First-principles data

| Compound | Symmetry | Case | Method | Photon energy at which transitions between bands give an ε2 of 1 for the best-conducting or the mean polarisation [eV] |
|---|---|---|---|---|
| rhombohedral ZrCoAs | No. 160 | wavelength: 633, thickness: 10 | r2SCAN, for the best-conducting or the mean polarisation | 0.37 |